Simulation summary

With rev-vdW-DF2//r2SCAN+rVV10, we obtain for a neutral Sb atom on As's site in bare InAs(111)B-(2×2) (periodic surface cell, 1.92 nm²) (remark: r2SCAN+rVV10 missed its lab check) a 5th-layer-to-adatom segregation energy (negative if favourable) of -0.40 eV, a segregation energy from the fifth atomic layer to a top-layer site that bears an adatom (negative if favourable) of -0.08 eV, a segregation energy to a threefold site of the outermost atomic layer from the fifth (negative values favor segregation) of -0.22 eV and a segregation energy E_seg in the third atomic layer relative to the fifth (negative if favourable) of -0.02 eV. Calculations on W in place of one Ru atom 2.3 Å below the Ru(10-11) surface with RPBE on rescaled rev-vdW-DF2 geometries (remark: the same calculation in rev-vdW-DF2 missed its lab check on pure metals) yield a substitution energy E_sub (W on the Ru site, elemental solid reference states) of -0.52 eV and a seg. energy (ref. like site at depth 4.4 Å, negative favors this site) of -0.27 eV. With r2SCAN with semicore states, we obtain for an O atom (bonded to 3 Ga at 1.82 to 1.98 Å) in amorphous In-Ga-Zn-O (In:Ga:Zn = 1:4:1) (defect-free, melt-quenched sample 3) (remark: such values missed their lab check; a learned potential made the glass) a C_Q(¹⁷O) of 5.01 MHz. With ωB97M-V//r2SCAN+rVV10, we obtain for Ta(NtBu)(NEt2)3 adsorbed on bare bixbyite In2O3(111) (coverage 0.56 per nm², intact) (remark: not checked against measurements) an adsorption energy E_ads (negative = exothermic) of -2.81 eV. With r2SCAN ΔSCF on r2SCAN+rVV10 geometries, we obtain for a surface Si atom (bonded to 4 Ni and Si, and to Si of the adsorbate; 0.1 Å above the adsorbate-free surface's top heavy atom) beside intact adsorbed SiI4 on NiSi(010) (clean surface, Pnma indexing, b = shortest axis) (surface coverage 0.89 nm⁻²) (remark: its lab check passed, but had no case like this; the thin slab distorts; the surface is metastable, as it has a lower form; partly dissociated, with a bond stretched by over 18%; at best metastable, as a reacted form is lower) a Si 2p3/2 core-level binding energy relative to E_F (calibrated against one experimental peak) of 99.35 eV, a Si 2p3/2 CLS relative to the substrate component of -0.21 eV, an initial-state term of ΔE_B(Si 2p3/2) relative to the substrate line of -0.17 eV and a final-state contribution to the Si 2p3/2 core-level shift relative to the substrate peak of -0.04 eV. With rev-vdW-DF2//r2SCAN+rVV10, we obtain for Ge(110), with one H on each top Ge atom, after replacing 8.8 H per nm² by Br (1.36 nm² cell) (remark: a rebuilt layer, which a real surface needn't reach; r2SCAN+rVV10 missed its lab check on level shifts) a shift of the vacuum level from the unmodified surface, relative to the potential deep in the slab of 1.31 eV. With r²SCAN, we obtain for an extra Rh atom in amorphous TeO2 (charge +1, Fermi level at mid-gap, mean over cells' lowest sites) (remark: not checked against measurements; a learned potential made the glass) an E_sol (ref. bulk Rh) of 0.94 eV and an E_sol vs. isolated Rh atom of -4.47 eV. With rev-vdW-DF2, we obtain for solid Dy(C12H26N5)(C5H5)2 (C12H26N5 has SMILES CC(C)N=C(N=C(N(C)C)N(C)C)[N-]C(C)C) (molecular crystal, sp. gr. P-1, Z(primitive) = 2) (remark: this method missed its lab check on differences between like compounds; this functional's sublimation energies depend on the pseudopotentials) a ΔE_sub (static, no vibrations) of 149.8 kJ/mol, an estimated sublimation enthalpy ΔH_sub at 298 K (static ΔE_sub − 2RT) of 144.8 kJ/mol, a cohesive energy of the crystal relative to unrelaxed molecules of 163.9 kJ/mol and a single-molecule energy change on optimisation in vacuo from the solid-state geometry of -14.1 kJ/mol. With transition-state theory on RPBE//r2SCAN+rVV10, we obtain for the reaction F* + H* → HF(g) (recombinative desorption) at facing atoms of two dimer rows (Si-F and Ge-H) on otherwise saturated H/Si(001)-(2×1) surface (slab area 2.36 nm² per cell) (remark: r2SCAN+rVV10 missed its lab check on barriers; a state with two lone dangling bonds may have a lower, spin-polarized form) a common logarithm of the barrier-crossing rate coefficient in s⁻¹ at 400 °C of -6.7, a common logarithm of the barrier-crossing rate coefficient in s⁻¹ at 600 °C of -2.1, a common logarithm of the barrier-crossing rate coefficient in s⁻¹ at 800 °C of 0.8 and a common logarithm of the barrier-crossing rate coefficient in s⁻¹ at 1000 °C of 2.8. Calculations on Cd at the Ge position in rutile GeO2 (total spin moment of 1 μB in the -1 charge state and 0 μB in the -2 charge state) with DD-r2SCAN yield an E(2-/1-) - E_VBM of 1.88 eV and an E_CBM - E(2-/1-) of 3.12 eV. With r2SCAN + T-matrix and Boltzmann transport, we obtain for Ce at the Zn position in zincite (ZnO) (q = +2, defect density 1×10²⁰ cm⁻³, without phonon-carrier scattering) (remark: this method missed its lab check on dopants that give free carriers; the defect's scattering is probably a little low) a κ_L (⊥ c, 300 K) of 21.8 W/(m·K) and a κ_L ∥ c at 300 K of 23.6 W/(m·K). With PBEsol, we obtain for the band of the Si-H stretch of SiH bonded to three Si (the higher in wavenumber of 2 such; one mode per cell) at the reacting site after the step H2O(g) → OH* + H* (at two bonded surface atoms (bare Si and bare Si)) on (110)-oriented silicon with hydrogen surface termination outside the reaction site (supercell cross-section 1.3 nm²) (remark: not checked against measurements; the product may have lower forms) an I_IR per cell (E ⊥ surface) of 7.8 km/mol. Calculations on a Ge vacancy near the interface of pseudomorphic Si on Si0.75Ge0.25(001) (2.1 Å into the Si0.75Ge0.25 from interface 1, at a site bonded to 4 Si, Fermi level at the VBM of Si0.75Ge0.25, against Ge) with HISS (remark: one site in one model; not checked against measurements) yield a defect formation energy in charge state +2 of 4.65 eV, a defect formation energy in charge state +1 of 4.59 eV and a defect formation energy in charge state -2 of 6.50 eV. Calculations on C on O's site next to Y on Zr's site in HfZrO4 (Pc) (polar orthorhombic phase, Hf and Zr in alternate (001) planes, charge 0, spin 1/2, on the O site with 2 Hf and 1 Zr at a mean 2.11 Å, about C1 symmetry, nucleus: Hf with 6 O at 2.09 to 2.38 Å and 1 C at 2.21 Å, 2.21 Å from the atom with the most spin) with PBEsol on HSE06 geometries (remark: this charge is never the stable one; the isotropic part lacks core polarization) yield a ¹⁷⁷Hf isotropic hyperfine parameter a_iso of 82.4 MHz and a dipolar ¹⁷⁷Hf hyperfine coupling constant T (A∥ = a_iso + 2T) of 10.9 MHz. Calculations on inward diffusion of S on N-terminated ε-TaN (10-11) (1.2 S atoms/nm² coverage, out of the favoured surface site into the favoured site 2.15 to 4.3 Å below the surface) with RPBE + harmonic transition-state theory on rescaled rev-vdW-DF2 geometries and vibrations (remark: not checked against measurements; rough, as the saddle is mainly a motion of other atoms; the saddle leads to a state with a displaced host atom) yield a log₁₀(k/s⁻¹) at 200 °C of -89.5, a log₁₀(k/s⁻¹) at 300 °C of -71.8 and a log₁₀(k/s⁻¹) at 400 °C of -59.4. With r2SCAN+rVV10, we obtain for a t-ZrO2 (112) slab in vacuum (P42/nmc, 8 cation layers) (indexing cell: 3.6 × 3.6 × 5.2 Å, adsorbates: none) (remark: the same calculation in HSE06 missed its lab check; it may have no barrier to the lower form; only metastable; the k-mesh can miss a band edge) a bulk-referenced ionization potential (average of the two surfaces) of 7.09 eV. With r2SCAN+rVV10//rev-vdW-DF2, we obtain for H abstraction from CH3CH2I* forming CH3CHI* and H* on Mo(110) functionalized with 2.3 acac per nm² (1.75 nm² cell, acac: acetylacetonate) (remark: the same calculation in rev-vdW-DF2 missed its lab check on clean surfaces' barriers; the layer has a lower arrangement that the search missed) a forward activation barrier from the adsorbed reactant of 0.99 eV. With r2SCAN + harmonic transition-state theory, we obtain for S migration by the interstitial mechanism in TaSi2 (P6222) (at rest S takes a site of Si and pushes that atom out, in the fastest direction, along [001], under 1 bar each of H2S and H2, as if the solution stayed dilute and no compound formed) (remark: not checked against measurements; one saddle of the network is mostly a move of host atoms, with an assumed prefactor; reaching this path from the most stable site may cost more) a common logarithm of the permeability coefficient in atoms per metre per second at 100 °C of -63.9, a common logarithm of the permeability coefficient in atoms per metre per second at 400 °C of -26.8 and a common logarithm of the permeability coefficient in atoms per metre per second at 800 °C of -9.5. Calculations on interstitial O in non-crystalline Ga-Zn oxide of metal ratio Ga:Zn = 5:1 (site hosting a peroxide anion at net defect charge 0, cation–O distances 1.98 Å (Ga) and 2.02 Å (Zn) for one atom, 1.89 Å (Ga) and 2.06 Å (Zn) for the other, electron chemical potential at the CBM, ½O2 reference state) with HSE06 (remark: a learned potential made the glass; not checked against measurements, and a related check on crystals missed; one site in one model; includes a lasting rearrangement of the glass) yield a formation energy in charge state 0 of 0.91 eV. Calculations on the reaction N2H4* → NH2NH* + H* on Rh(111) precovered with 2.5 Me-amd per nm² (1.57 nm² cell, Me-amd: N,N'-dimethylacetamidinate) with harmonic transition-state theory on RPBE//rev-vdW-DF2 (remark: any barrier to entering the layer is left out) yield a common logarithm of the reaction probability per surface collision from the gas phase at 300 °C, layer blocking not included of -10.3. With HSE06 on r2SCAN geometries, we obtain for an In atom (neighbours O at 2.09, 2.19, 2.26 and 2.30 Å; nearest metal Zn at 2.90 Å; 1.79 Å from the defect) with the most spin in its sphere at an O vacancy with one H 2.4 Å away (charge 0; as H on metal; the missing O was bonded to 2 In and 2 Zn; the metals nearest to the vacant site are In at 1.8 Å, In at 2.0 Å, In at 2.5 Å, Zn at 2.5 Å and Zn at 2.8 Å) in amorphous In-Ga-Zn oxide (In:Ga:Zn = 5:1:6) (remark: not checked against measurements; a learned potential made the glass; it may ionize in a larger cell; this method's Ga and In couplings were 30 to 70% too small in two measured radicals; the isotropic part lacks core polarization; this form is never the stable one in HSE06) an isotropic part of the ¹¹⁵In hyperfine tensor of 2856 MHz, a ¹¹⁵In A-tensor principal value (smallest by absolute value) of 2786 MHz, a ¹¹⁵In HFCC (intermediate-magnitude principal component) of 2792 MHz and a principal hyperfine parameter A_ii of ¹¹⁵In (largest in magnitude) of 2990 MHz. Calculations on a free-standing 1 nm diameter [111] nanowire of ScAl (Pm-3m) (24 atoms per repeat, as Al12Sc12) with r²SCAN (remark: this method missed its lab check on elements' work functions; partly reconstructed from the ideal cut; magnetic here, unlike the bulk, perhaps spuriously; counted from a Fermi level inside its gap) yield a workfunction ϕ of 3.52 eV. Calculations on cubic ZnS (F-43m) doped with Br on 6.25% of the S sites (1.6×10²¹ cm⁻³) (non-SOC calculation, ordered array of neutral impurities, host at its undoped r2SCAN lattice constants) with TASK on r2SCAN geometries (remark: not checked against measurements) yield a ratio of free-electron concentration to dopant concentration of 1. With r2SCAN on HSE06 geometries, we obtain for W at the Hf position in HfO2 (#29) (charge 0, spin 1, about C1 symmetry, nucleus: Hf with 7 O at 2.04 to 2.24 Å, 3.43 Å from the atom with the most spin) (remark: the electron may be partly the host's own) a Voronoi spin population of the atom of 0.005 electrons.